Computed values

PBEsol run on MgPdGa(100) surface (I4mm), 8.1-Å-thick slab finished: γ_surf = 1.39 J m⁻²
r2SCAN run on Zr2Co3Si4(110) surface (Cmce), 7.2-Å-thick slab finished: γ_surf = 2.32 J m⁻²
PET-OMat-S (machine-learned potential) run on Ti3B4(100) surface (Immm), 7.6-Å-thick slab finished: γ_surf = 3.39 J m⁻²
r2SCAN+SOC run on Ag3Al5(010) surface (Cm), 7.3-Å-thick slab (remark: doubtful: it includes the strain energy of another functional's geometry) finished: γ_surf = 1.02 J m⁻²
r2SCAN run on Ti5In2Sn(100) surface (I4/mmm), 8.3-Å-thick slab finished: γ_surf = 1.53 J m⁻²
r2SCAN run on Co2Cu5(101) surface (I4/mmm), 10.0-Å-thick slab finished: γ_surf = 2.04 J m⁻²
r2SCAN run on Sc5Ir4In (P4/mmm), (101) surface, 9.2 Å film finished: γ_surf = 2.05 J m⁻²
PBEsol run on Mg6AuZn(100) surface (I4/mmm), 9.1-Å-thick slab finished: γ_surf = 0.81 J m⁻²
HSE06 run on Pb3Sn2Se4Te (R3m), (11-20) surface, 6.5 Å film finished: γ_surf = 0.35 J m⁻²
BLYP run on Sr2Au(001) surface (Pnnm), 9.0-Å-thick slab (remark: doubtful: it includes the strain energy of another functional's geometry) finished: γ_surf = 0.36 J m⁻²
SG4 run on YAuO(100) surface (P4/nmm), 9.5-Å-thick slab (remark: doubtful: it includes the strain energy of another functional's geometry) finished: γ_surf = 1.01 J m⁻²
HSE06 run on Fe2CoPd3(101) surface (P4/mmm), 10.3-Å-thick slab (remark: doubtful: it includes the strain energy of another functional's geometry) finished: γ_surf = 1.56 J m⁻²
HSE06 run on C14 TiZn2(10-10) surface (P63/mmc), 8.6-Å-thick slab (remark: doubtful: it includes the strain energy of another functional's geometry) finished: γ_surf = 1.63 J m⁻²
PBEsol run on CaMgGe(100) surface (Pnma), 14.8-Å-thick slab finished: γ_surf = 0.91 J m⁻²
PBEsol run on Fe4Co (P-3m1), (10-10) surface, 8.4 Å film (remark: doubtful) finished: γ_surf = 3.27 J m⁻²
r2SCAN+SOC run on LaZnRhGe2(100) surface (I-4m2), 4.2-Å-thick slab finished: γ_surf = 1.21 J m⁻²